(100)-oriented ordered Ge<sub>0.5</sub>Si<sub>0.5</sub>O<sub>2</sub> surface (Cmmm, no. 65), 6.1 Å thick by WC (remark: doubtful: it includes the strain energy of another functional's geometry) => surface energy per unit area 1.09 J/m²
(101)-oriented Ca<sub>3</sub>Cu<sub>2</sub>O<sub>4</sub>Cl<sub>2</sub> surface (I4/mmm, no. 139), 3.8 Å thick by PBE => surface energy per unit area 0.69 J/m²
(11-20)-oriented CdInAlO<sub>4</sub> surface (R3m, no. 160), 6.7 Å thick by PBE => surface energy per unit area 0.74 J/m²
(110)-oriented ordered Hf<sub>0.5</sub>Zr<sub>0.5</sub>N surface (P4/mmm, no. 123), 11.3 Å thick by PBEsol => surface energy per unit area 1.64 J/m²
(0001)-oriented hexagonal close-packed technetium surface, 13.2 Å thick by PET-OMat-S (machine-learned potential) => surface energy per unit area 2.15 J/m²
(11-20)-oriented ordered Mg<sub>0.75</sub>Zn<sub>0.25</sub>O surface (R-3m, no. 166), 4.5 Å thick by rigid-ion Morse (force field) => surface energy per unit area 2.03 J/m²
(110)-oriented TiCoCuAl surface (Pmm2, no. 25), 6.5 Å thick by LDA (remark: doubtful: it includes the strain energy of another functional's geometry) => surface energy per unit area 1.82 J/m²
(0001)-oriented Zr<sub>3</sub>C<sub>2</sub> surface (R-3c, no. 167), 8.0 Å thick by vdW-DF-C09 (remark: doubtful: it includes the strain energy of another functional's geometry) => surface energy per unit area 1.51 J/m²
(110)-oriented Cs<sub>2</sub>Ni<sub>3</sub>Se<sub>4</sub> surface (Fmmm, no. 69), 5.4 Å thick by PBE => surface energy per unit area 0.55 J/m²
TaNbP2 (Cm), (010) surface, 5.0 Å film by PET-OMat-S (machine-learned potential) => surface energy per unit area 2.60 J/m²
TiMo3C2N2 (P-3m1), (11-20) surface, 7.1 Å film by MACE-MPA-0 (machine-learned potential) => surface energy per unit area 2.25 J/m²
(001)-oriented PtPd<sub>2</sub> surface (I4/mmm, no. 139), 11.9 Å thick by r2SCAN => surface energy per unit area 1.74 J/m²
(100)-oriented CoNiAl<sub>2</sub> surface (P2<sub>1</sub>, no. 4), 13.7 Å thick by PW91 (remark: doubtful: it includes the strain energy of another functional's geometry) => surface energy per unit area 1.74 J/m²
Cd2ZnTe3 (P3m1), (11-20) surface, 9.2 Å film by PBE => surface energy per unit area 0.18 J/m²
(110)-oriented thorium surface (Fm-3m, no. 225), 7.0 Å thick by PET-OMat-S (machine-learned potential) => surface energy per unit area 1.15 J/m²
(010)-oriented TlBS<sub>3</sub> surface (P2<sub>1</sub>/c, no. 14), 17.6 Å thick by r²SCAN+rVV10 (remark: doubtful: it includes the strain energy of another functional's geometry) => surface energy per unit area 0.21 J/m²
(10-10)-oriented BaSr<sub>2</sub>O<sub>3</sub> surface (P-3m1, no. 164), 12.8 Å thick by PBE (remark: doubtful: it includes the strain energy of another functional's geometry) => surface energy per unit area 1.32 J/m²
Hf2ZrC3 (P-3m1), (10-10) surface, 11.3 Å film by r2SCAN (remark: doubtful: it includes the strain energy of another functional's geometry) => surface energy per unit area 4.21 J/m²
(11-20)-oriented wurtzite aluminum arsenide surface (P6<sub>3</sub>mc, no. 186), 10.0 Å thick by PBE (remark: doubtful: it includes the strain energy of another functional's geometry) => surface energy per unit area 0.68 J/m²
Na2CdPb (F-43m), (110) surface, 10.6 Å film by r²SCAN+SOC (remark: doubtful: it includes the strain energy of another functional's geometry) => surface energy per unit area 0.38 J/m²
wurtzite GaAs (P63mc), (11-20) surface, 10.2 Å film by PBE+D3(BJ) (remark: doubtful: it includes the strain energy of another functional's geometry) => surface energy per unit area 0.74 J/m²; vs expt.: GaAs (zinc-blende, F-43m): surface energy = 0.86 J/m² ((110) face)
(001)-oriented PtSn4-type IrSn<sub>4</sub> surface, 9.5 Å thick by rev-vdW-DF2 (remark: doubtful: it includes the strain energy of another functional's geometry) => surface energy per unit area 0.98 J/m²
(111)-oriented MnCo<sub>3</sub> surface (Pm-3m, no. 221), 3.9 Å thick by PET-OMat-S (machine-learned potential) => surface energy per unit area 2.18 J/m²
(100)-oriented MnP-type nickel germanide surface, 5.3 Å thick by PBE (remark: doubtful: it includes the strain energy of another functional's geometry) => surface energy per unit area 1.53 J/m²